Calculated properties

When titanium-doped Hf0.5Zr0.5O2 in the polar Pca2_1 phase, Ti on 6.25% of cation sites (epitaxially strained to the (001) plane of the polar phase at +1% biaxial strain, in its own lowest-energy orientation, single Hf15Zr15Ti2O64 SQS) is calculated with LDA (remark: not checked against measurements), the energy above the polar Pca2_1 film is -4.3 meV per formula unit.

When CH3C(CH)OH* dissociation to CH3C(C)OH* + H* at the (211) surface of rhodium is calculated with r²SCAN+rVV10//rev-vdW-DF2 (remark: the same calculation in rev-vdW-DF2 missed its lab check; the slab's lower magnetic state isn't used), the energy barrier for the surface reaction from the adsorbed initial state is 0.46 eV.

We ran rev-vdW-DF2 on r²SCAN+rVV10 geometries on the reaction Si-O + H2 → Si-H + H-O of one molecule with one Si-O bond in organosilica glass (SiCOH) with Si:CH3 = 3:1 (model composition Si30C10O55H30) (arithmetic mean across 3 typical bonds) (remark: barely checked against measurements; the glass is a bond-switching model; probably about 0.2 eV too low, to judge by coupled cluster on molecules) and found that its transition state energy ETS (referenced to the free gas and pristine glass) is 2.56 eV and its ΔE‡ relative to the molecule's lowest minimum beside the bond is 2.64 eV.

When the gas-phase dissociative ionization e⁻ + SiCl2(OtBu) → SiCl(OtBu) + Cl⁺ + 2 e⁻ is calculated with PBE0-D3(BJ)//ωB97X-D3(BJ) (remark: not checked against measurements), the thermochemical onset at 0 K is 15.88 eV.

We ran r2SCAN on Al-site Ga paired with an O vacancy (Ga_{Al}–V_{O}) in sapphire (Al2O3) (in the q = 0 charge state) (remark: such values missed their lab check) and found that its initial-state O 1s core-level shift (CLS, binding-energy scale) from pristine bulk for one atom in the shell 3.1 Å from the defect center, higher in value of the shell's 2 site classes is 0.39 eV, its O 1s XPS binding energy shift from the pristine host (initial-state approximation, one atom 3.2 Å away from the defect center) is -0.89 eV and its O 1s XPS binding energy shift from the pristine host (initial-state approximation, one atom 3.4 Å away from the defect center) is 0.13 eV.

When the band of the Hf-N stretch of N bonded to two C and Hf (mixed with the rock of CH3 bonded to C; 2 modes per cell) at the reacting site after the step O-H* + O-Hf(NEtMe)3* → (O)2Hf(NEtMe)2* + HNEtMe (earlier: Hf(NEtMe)4 binds at O-H and loses NEtMe as HNEtMe) on amorphous SiO2 with 4.1 OH per nm² (1.5 nm² cell) is calculated with PBEsol (remark: one small patch, and a learned potential made the glass; the product may have lower forms), the average bond length for the stretching mode is 1.990 Å.

When wurtzite GaN with Ca on 12.5% of the cation sites and Zr on 12.5% of the cation sites (stress-free, one quasi-random Ga36Ca6Zr6N48 cell, single domain) is calculated with r²SCAN+rVV10 (remark: not checked against measurements), the stiffness coefficient C11 is 267 GPa, the stiffness coefficient C12 is 132 GPa, the stiffness coefficient C13 is 111 GPa, the stiffness coefficient C33 is 244 GPa and the stiffness coefficient C44 is 72 GPa.

We ran r²SCAN-D4//PBE0-D3(BJ) on the gas-phase reaction GeCl3(SH) → GeCl3 + SH (remark: not checked against measurements) and found that its BDE at 298 K is 290.3 kJ mol⁻¹.

We ran ωB97M-V//ωB97X-D3(BJ) on gaseous GeMeI3 (name: triiodo(methyl)germane) (remark: not checked against measurements) and found that its vertical ionisation energy (VIE) is 9.41 eV, its IE_ad (rearranged cation structure) is 8.97 eV and its adiabatic electron affinity (AEA) is 2.00 eV.

We ran RPBE on Al-site Si (Si_{Al}) in Al3Sc [No. 221] (remark: not checked against measurements) and found that its relative formation energy of Si (most stable site = 0) under extreme Al-rich conditions, at which a native defect forms at no energy cost is 0.00 eV, its relative formation energy of Si (most stable site = 0) under extreme Sc-rich conditions, at which a native defect forms at no energy cost is 0.00 eV and its defect formation energy relative to the lowest-energy Si site, with chemical potentials halfway between their extremes is 0.00 eV.

When (Y, P) co-doped rutile TiO2 with 1 Y and 1 P on Ti sites in 8 formula units (lowest-energy configuration found, relaxed to zero stress, space group P1, ideal rutile axes with a ≤ b, single domain at 0 K and constant strain) is calculated with PBEsol (remark: the same calculation in r2SCAN+rVV10 missed its lab check; the cell is polar, so this may be a frozen ferroelectric's response; undoped rutile TiO2 comes out much too soft), the dielectric constant along b between fields of ±1 MV/cm is 52.2, the field-induced polarization at 1 MV/cm along the b axis, for the stiffer field polarity is 4.47 μC/cm², the charged energy density for a b-axis field of 1 MV/cm with the dielectrically stiffer polarity is 2.22 J/cm³, the change in polarization on applying 1 MV/cm along the softer of the ±b directions is 4.60 μC/cm² and the ESD at 1 MV/cm along b (softer bias polarity) is 2.31 J/cm³.

We ran LAK on Heusler LuCu2In (remark: not checked against measurements) and found that its ρ₀ × λ, isotropic constant electron mean free path is 14.2 ×10⁻¹⁶ Ω m².